DFT results

compound; space group; theory; remark; result
TiRhPt; P63/mmc; PBEsol; -; "elastic constant C33 405.1 GPa; elastic constant C44 41.44 GPa; polarization-averaged intraband plasma energy 3.498 eV; unscreened plasma energy in the basal plane 3.048 eV; c-axis Drude plasma frequency 4.258 eV; ρ × λ (directional average) 13.73 10⁻¹⁶ Ω m²"
cubic potassium tin hydride K₂SnH₆; Fm3̄m; HSE06; without LO-TO splitting; ω_max(Γ) 1604 1/cm